According to rev-vdW-DF2//r2SCAN+rVV10, AlMe2(OiPr) adsorbed on amorphous SiO2 with 4.1 OH per nm² (coverage 0.69 per nm², reacted: split into AlC4H10O (on O) and CH3 (on Si), 1 Al-C bond opened) (remark: the same calculation in r2SCAN+rVV10 missed its lab check; one small patch, and a learned potential made the glass; counts from the monomer, though the vapour can be largely dimers; the surface is metastable, as it has a lower form; other products may be lower) has a reactive adsorption energy from the gas (negative if exothermic) of -2.12 eV.

According to r2SCAN+rVV10, Zr(NMe2)4 adsorbed on Si(100)-(2×1), with one OH and one H on each dimer, and every OH on the same side of the row (coverage 0.85 per nm², reacted: ZrC8H25N4 (with H from the surface, on O)) (remark: not checked against measurements; other products may be lower) has a reactive adsorption energy from the gas (negative if exothermic) of -2.77 eV.